Computed values

We ran r2SCAN molecular dynamics on one impact of a neutral 50 eV Ar atom on hydroxylated monoclinic HfO2(-111), with 2.3 terminal OH, 2.3 bridging OH and 2.3 H2O per nm² (0° off-normal, 0 K slab, initial line of flight 1.16 Å from H (0.2 Å above z = 0) and 1.18 Å from O (0.3 Å below), depth z positive into the slab from the outermost host atom) (remark: the total energy wasn't well conserved; one trajectory, not a mean) and found that its kinetic energy of the projectile (at 176.5 fs) is 8.66 eV.